Computed values

Q: What does PBE give for the point defect Hg_In in bcc In (site fraction 1/32) (remark: doubtful)?
A: The substitutional energy is -0.15 eV.

Q: What does PBE+D3(BJ) give for the point defect Te_Se (site 2 of 2) in hexagonal WSSe (P-6m2) (site fraction 1/16)?
A: The substitutional energy is 0.96 eV.

Q: What does PET-OMAD-S (machine-learned potential) give for the point defect Sc_Hf in orthorhombic Hf2SnGeO8 (Immm) (site fraction 1/6)?
A: The substitutional energy is 1.85 eV.

Task: estimate the PBE result for Ta substituting for Sn in SnGeSSe3 (P3m1) (under -1.6% of biaxial strain in the (0001) plane, 1 in 4) (remark: doubtful: it includes the strain energy of another functional's geometry).
Answer: substitutional energy -2.02 eV

Task: estimate the PBE result for Se substituting for N (next to 2 Hf and 4 Ti) in Hf3TiC2N2 (P4mm) (1 in 8) (remark: doubtful).
Answer: substitutional energy 2.56 eV

Task: estimate the PBE result for Se substituting for As in zinc-blende InAs (F-43m) (1 in 16).
Answer: substitutional energy -0.08 eV

Q: What does WC give for N substituting for F in Ag2F (P-3m1) (1 in 9) (remark: doubtful: it includes the strain energy of another functional's geometry)?
A: The substitutional energy is 5.20 eV.

Task: estimate the PET-OMat-S (machine-learned potential) result for As substituting for Te (site 3 of 3) in Mo2SeTe3 (P3m1) (1 in 12) (remark: doubtful: it includes the strain energy of another functional's geometry).
Answer: substitutional energy 0.50 eV

Task: estimate the PET-OMAD-S (machine-learned potential) result for Tl substituting for Sn (next to 4 Ge) in SnGeSi (P3m1) (1 in 8).
Answer: substitutional energy 0.82 eV

Task: estimate the PET-OMat-S+D3(BJ) (machine-learned potential) result for the point defect Sb_Zn in trigonal CaZn2As2 (P-3m1) (site fraction 1/12).
Answer: substitutional energy 2.51 eV

Q: What does MACE-MPA-0 (machine-learned potential) give for Cd substituting for Zn in hcp Zn (P63/mmc) (1 in 36) (remark: doubtful: it relaxed to a cell whose proportions differ from the given one's by over 8%)?
A: The substitutional energy is 0.30 eV.

Q: What does PBEsol give for the point defect S_N (next to 4 Si) in rhombohedral GeSi5N8 (R-3m) (site fraction 1/16) (remark: doubtful)?
A: The substitutional energy is 4.12 eV.

Task: estimate the r2SCAN result for the point defect Si_In in tetragonal MgIn2S4 (I41/amd) (site fraction 1/8) (remark: doubtful: it includes the strain energy of another functional's geometry).
Answer: substitutional energy 1.99 eV

Q: What does SevenNet-0+D3(BJ) (machine-learned potential) give for Si substituting for Ga (site 2 of 3) in InGa3Se4 (P3m1) (1 in 12)?
A: The substitutional energy is 0.41 eV.

Q: What does PW91 give for the point defect Si_B in calcite-type InBO3 (R-3c) (site fraction 1/8) (remark: doubtful: it includes the strain energy of another functional's geometry)?
A: The substitutional energy is 2.15 eV.

Task: estimate the PBE result for the point defect Ge_Sn in rhombohedral SnSi4C5 (R3m) (site fraction 1/4) (remark: doubtful).
Answer: substitutional energy -1.83 eV